Computed values

With r2SCAN+rVV10, we obtain for a 4-atom W cluster on hydroxylated monoclinic HfO2(-111), with 2.3 terminal OH and 2.3 bridging OH per nm² (remark: this method missed its lab check; reactions weren't searched for, so a lower one may exist) an energy of the surface-bond-breaking configuration relative to the lowest-energy intact configuration of -1.66 eV.
Calculations on the oxidation of the Si–H bond in Si(OH)₃-H by ClO⁻ in water (3 further explicit waters, etchant at 1 mol/L, multistep oxidation) with ωB97M-V/C-PCM//B3LYP-D4 (remark: this method missed its lab check; the change with temperature is unreliable; only the oxidant's O transfer was searched, and its Cl transfer may be much faster) yield a log10 of the reaction rate per bond in 1/s from the Eyring equation at 80 °C with 1 M etchant of 1.2.
Calculations on a defect pair of a P substitutional on Si and a Ti substitutional on Hf in hafnium silicate (space group I4₁/amd) (charge -2, spin 1/2, about C1 symmetry, nucleus: Si with 4 O at 1.62 to 1.63 Å, 3.46 Å from the atom with the most spin) with r2SCAN on HSE06 geometries (remark: the isotropic part lacks core polarization) yield a Si-29 contact hyperfine constant of -7.89 MHz and a ²⁹Si anisotropic hyperfine parameter b (with A∥ = a + 2b) of -0.70 MHz.
With rev-vdW-DF2, we obtain for C2H5 adsorbed on Mo(110) precovered with 2.3 (Cp) per nm² (1.75 nm² cell) a minimum adsorbate–surface C–Mo distance of 2.26 angstrom, a minimum adsorbate–surface H–Mo distance of 2.08 angstrom, a d_max(C-H) within the adsorbate of 1.16 angstrom and an intra-adsorbate C–C bond length of 1.52 angstrom.
With r2SCAN+rVV10//rev-vdW-DF2, we obtain for CH₃CH₂CH₂CH* dissociation to CH₃CH₂CH₂C* + H* on the RuAl(110) surface exposing both Al and Ru (remark: not checked against measurements; the slab's lower magnetic state isn't used) a reaction energy with each species adsorbed separately of -0.88 eV.
Calculations on an O vacancy near the interface of amorphous La2O3 on amorphous SiO2 (6.1 Å into the amorphous La2O3 from interface 1, at a site bonded to 4 La) with hybrid DFT (HSE06) (remark: one site in one model; includes a wider rearrangement of the stack; not converged with the cell's size; this method missed its lab check) yield a defect effective U parameter centered on charge state 0 of 0.00 eV.
Calculations on BH₃(ads) → BH₂(ads) + H(ads) on Ru(0001) at a Cl precoverage of 6.9 nm⁻² (1.02 nm² cell) with rev-vdW-DF2 (remark: this method missed its lab check on clean surfaces' barriers; the saddle has no imaginary mode on a rigid slab; the saddle is mainly another motion than the bond's breaking) yield a transition-state energy relative to the adsorbed reactant of 0.14 eV, a transition-state energy relative to the separately adsorbed products of 0.46 eV and a difference in gas-referenced transition-state energy between the covered and clean surfaces (covered − clean) of 1.25 eV.
Calculations on the open step along [11-2] on the (111) surface of Cu (space group Fm-3m) (unreconstructed, one layer high) with RPBE on rescaled PBEsol geometries (remark: not checked against measurements; not resolved from the numerical error) yield an inverse-square step repulsion constant A (A/w² contribution to the step energy per length at separation w) of 93 meV Å.
With B3LYP-D4/C-PCM with 12 explicit outer waters, we obtain for [Pt(C₂O₄)(OH)₂(H₂O)₂] (solvent: water) (octahedral, singlet, ligand bound by 2 carboxyl O; ligand, in any protonation state: oxalate) a mean platinum–carboxyl oxygen bond length of 2.016 angstrom, a mean bond length ⟨Pt–OH⟩ of 1.994 angstrom, a mean Pt–O(H2O) bond length of 2.052 angstrom, a number of H-bonds donated to outer-shell waters of 6 and a number of H-bonds accepted from outer-shell waters of 5.
With DFT (r2SCAN), we obtain for an In atom (bonded to 5 O; 3.66 Å from the defect) at an O vacancy with one H 3.7 Å away (charge -1; as H on metal; the missing O was bonded to 3 In; the metals nearest to the vacant site are In at 1.9 Å, In at 2.0 Å, In at 2.4 Å, In at 2.7 Å and Zn at 4.0 Å) in amorphous In-Zn oxide (In:Zn = 5:1) (remark: such values missed their lab check, which had only other elements; a learned potential made the glass; the structure isn't a minimum in HSE06; it may ionize in a larger cell; metals trap two of the electrons, and in HSE06 such forms are almost never as stable as charge +1) a quadrupole coupling constant C_Q of ¹¹⁵In of -219 MHz and a quadrupolar asymmetry parameter ηQ of 0.14.
Calculations on the band of the bend of OH bonded to two La (mixed with the bend of OH bonded to three La; the 2nd highest in wavenumber of 3 such; one mode per cell) at the reacting site before the step O-H* + HfCl4 → O-HfCl3* + HCl on (0001)-oriented hexagonal La₂O₃ with a hydroxylated surface (OH coverage: 10.0 nm⁻²) (1.2 nm² cell) with DFT-PBEsol (remark: not checked against measurements; one of several forms of this termination) yield an IR intensity per cell from the dynamic dipole normal to the surface of 49 km/mol.
With PBEsol with a finer k-mesh on r2SCAN+rVV10 geometries, we obtain for a shorted capacitor of polar (Pca21) HfO2 (001) between Ti-ended TiN(111) electrodes (8 cation planes thick, rock-salt TiN strained to fit the film, abrupt single-domain model, polarization counted from cubic fluorite, with 1 O removed for each outermost cation at its top interface, at the bottom electrode) (remark: the same calculation in r2SCAN+rVV10 missed its lab check; electrons in the film probably pin an interface's barrier; includes any change in the interface's bonding) a ΔφBn on switching P from pointing toward the electrode to pointing away from it of -0.25 eV.